Simulation summary

1. KBrF6 (space group R-3m), (11-20) surface, 7.7 Å film: HSE06 ionization energy 9.1 eV